Calculated properties

TiFeP [Pnma] by DFT-r2SCAN → magnetization M 0.00 Bohr magnetons per atom